Computed values

- ordered Ta$_{0.25}$Nb$_{0.75}$Se$_{2}$ [Imm2, #44]: r2SCAN+D3(BJ) average DOS within approximately ±0.4 eV of the Fermi level 0.661 states/eV per atom, formation energy referenced to the P63/mmc phases of TaSe$_{2}$ and NbSe$_{2}$ -2.616 meV per atom
- CuAgPt$_{2}$Sc$_{4}$ [R-3m, #166], neutral Cu vacancy, 32-site supercell: DFT (PBEsol) average DOS within approximately ±0.4 eV of the Fermi level 0.735 states/eV per atom
- ordered Sr$_{0.5}$Ca$_{1.5}$RhAgN [Fmmm, #69]: r2SCAN meta-GGA average DOS within approximately ±0.4 eV of the Fermi level 0.367 states/eV per atom, polycrystalline shear modulus in the Voigt-Reuss-Hill approximation 40.09 GPa, Hill-averaged Young's modulus 102.6 GPa, formation energy referenced to the P4/mmm phases of Ca$_{2}$RhAgN and Sr$_{2}$RhAgN 12.51 meV per atom, Voigt-Reuss-Hill Poisson ratio ν$_{VRH}$ 0.280, longitudinal wave speed c$_{L}$ in a polycrystal 4.888 km/s
- In$_{3}$Ni$_{2}$ [P-3m1, #164], In-site Na (11-fold site), 1-in-27 replacement: r2SCAN meta-GGA average DOS within approximately ±0.4 eV of the Fermi level 0.339 states/eV per atom
- PtY$_{8}$Se$_{3}$S$_{4}$ [R-3m, #166], neutral Se vacancy, 32-site supercell: TASK average DOS within approximately ±0.4 eV of the Fermi level 0.438 states/eV per atom
- iridium, substitutional Re impurity, dopant: Re, 3.7%: HSE06 hybrid DFT (remark: doubtful) average DOS within approximately ±0.4 eV of the Fermi level 0.570 states/eV per atom
- Al$_{5}$Cu$_{5}$Ag$_{2}$ [P3m1, #156], neutral Ag vacancy (next to 9 Ag and 3 Al), 48-site supercell: DFT (PBEsol) average DOS within approximately ±0.4 eV of the Fermi level 0.332 states/eV per atom
- ordered TaMoS$_{1.5}$Se$_{2.5}$ [P3m1, #156]: rVV10 average DOS within approximately ±0.4 eV of the Fermi level 0.404 states/eV per atom
- InTeS [Cmcm, #63], Te-site Bi, 1-in-12 replacement: WC average DOS within approximately ±0.4 eV of the Fermi level 0.212 states/eV per atom
- AlSc$_{4}$N$_{3}$ [P6$_{3}$/mmc, #194]: HSE12s average DOS within approximately ±0.4 eV of the Fermi level 0.184 states/eV per atom, polycrystalline shear modulus in the Voigt-Reuss-Hill approximation 118.9 GPa, Hill-averaged Young's modulus 283.3 GPa, elastic constant C$_{11}$ 328.8 GPa, elastic constant C$_{12}$ 86.48 GPa, elastic constant C$_{13}$ 59.02 GPa
- A15 V3Sn [Pm-3n], Rh substituting for Sn, 1 in 8: DFT (PBEsol) average DOS within approximately ±0.4 eV of the Fermi level 1.260 states/eV per atom
- Mn$_{4}$MoV [F-43m, #216], neutral antisite vanadium on the Mo sublattice, 24-site supercell: WC average DOS within approximately ±0.4 eV of the Fermi level 1.462 states/eV per atom
- BaNb7O9 [P4/mmm], C substituting for O (site 3 of 4), 5.56% C: r2SCAN meta-GGA average DOS within approximately ±0.4 eV of the Fermi level 0.225 states/eV per atom
- AlW$_{5}$Ta$_{6}$ [C2/m, #12], neutral Ta vacancy (next to 1 Al, 6 Ta and 7 W), 24-site supercell: HSE06 hybrid DFT average DOS within approximately ±0.4 eV of the Fermi level 0.625 states/eV per atom
- Sc4AsTe4 [C2/m], neutral Te vacancy (4-fold site), 27-atom cell: HSE06 hybrid DFT average DOS within approximately ±0.4 eV of the Fermi level 0.368 states/eV per atom
- CuPdSr$_{2}$As$_{2}$ [P-6m2, #187]: HSE06 hybrid DFT (remark: doubtful) average DOS within approximately ±0.4 eV of the Fermi level 0.199 states/eV per atom